Computed values

RuCoFeGe (F-43m) by r2SCAN -> theoretical bandgap energy 0.00 eV
MgBrCl (magnesium chloride bromide) (C2/m) by r2SCAN+rVV10 -> atomic volume 24.4 Å^3/atom
Ba2Ca2Cu3HgO8 (Hg1223) (P4/mmm) by r2SCAN -> in-plane (ab) electron effective mass 0.61 m₀, c-axis electron effective mass 7.2 m₀
Ga2PdIrSr (I-4m2) by r2SCAN -> Im ε_inter at ħω = 3 eV 8.1, Im ε_inter at ħω = 5 eV 4.3